According to HSE06+D3(BJ), As2SSe2 (C2/m) (at 0.5 GPa) has a power reflection coefficient at 589 nm of 45.57 %, a n(589 nm) of 4.777, an optical constant k at λ = 589 nm of 1.315, a n(193 nm) of 1.253 and an optical constant k at λ = 193 nm of 2.121. Measurements on As2SSe2 (amorphous) at ambient pressure find a refractive index of 2.7 (at 1550 nm).
At the PBEsol level, V4CdO10 (#38) (+0.75% uniaxial strain along [001]) shows a magnetization M of 0.13 Bohr magnetons per atom.
According to PBEsol+DMFT, CsCl-type RhIn (#221) (-1.5% biaxial strain in the (001) plane) has a largest long-lived d-shell local moment in the paramagnetic state of 0.063 Bohr magnetons, a maximum equal-time d-shell moment of 1.141 Bohr magnetons and a mass enhancement factor of 1.117.
At the r2SCAN+SOC level, MgLa2NiIn (P4/mmm) (+3% shear strain between [110] and [001]) shows an average DOS within approximately ±0.2 eV of the Fermi level of 0.780 states/eV per atom, a strain energy of 1.795 meV atom⁻¹ and a σ_shear of 0.674 GPa.
According to SG4, FeRu3Al12 (Amm2) has an atomic volume of 16.6 Å^3/atom.
According to LDA, UMn2Ge2 (#139) has a degree of spin polarisation around E_F of 47.43 % and a largest atomic spin magnetic moment of 1.700 Bohr magnetons.
At the GW (G0W0@HSE06) level, ScPO4 (#180) shows a calculated min. direct gap of 8.192 eV.
According to LDA, La4InGa3O12 (#2) has an effective mass of electrons of 0.51 m_e.